Calculated properties

formula	case	functional	remark	²⁹Si Fermi contact term [MHz]	²⁹Si dipolar hyperfine coupling T (A∥ = a_iso + 2T) [MHz]
diamond cubic Si	cadmium at a substitutional site (CdSi), charge 0, spin 1, about C3v symmetry, nucleus: Si with 4 Si at 2.31 to 2.36 Å, 2.31 Å from the atom with the most spin, mean of 3 alike	r²SCAN on HSE06 geometries	the ground state is unsure; the isotropic part lacks core polarization	2.40	-0.70